| crystal | symmetry | system | functional | remark | result |
|---|---|---|---|---|---|
| PbPr2Sc2O7 | I4/mmm | - | PBEsol | - | DOS within ~0.4 eV of EF 0.980 states/eV per atom; DOS spin polarization near EF 97.48 %; highest spin magnetic moment among all atomic sites 1.872 μ_B |
| orthorhombic Ba3S | No. 67 | - | MACE-MPA-0 (machine-learned potential) | - | enthalpy of formation -0.79 eV atom⁻¹ |
| tetragonal Fe4PtPd2Ni3 | No. 99 | - | PBEsol | - | DOS within ~0.2 eV of EF 0.845 states/eV per atom; DOS spin polarization near EF -46.74 %; VRH shear modulus G 92.25 GPa; VRH-averaged elastic modulus E 242.0 GPa; single-crystal elastic constant C11 390.3 GPa; single-crystal elastic constant C12 90.12 GPa |
| tetragonal Al5PtPd2 | No. 139 | - | PBEsol | without LO-TO splitting | top zone-centre optical mode 355 cm^-1 |
| monoclinic C12H16CdN2O8 | No. 12 | - | r2SCAN+D3(BJ)-ATM | - | electron effective mass 2.30 m0 |
| monoclinic RbInP | No. 12 | - | HSE06 | - | calculated energy gap 1.12 eV |
| rhombohedral BeHgZn2Se4 | No. 160 | - | HSEsol | - | calculated direct band gap 1.208 eV |
| Pb2CrWO6 | Fm-3m | -1.6% uniaxial strain along [110] | CHGNet 0.3.0 (machine-learned potential) | - | strain-induced change in total energy 1.057 meV per atom; uniaxial stress σ (positive in tension) -1.682 GPa |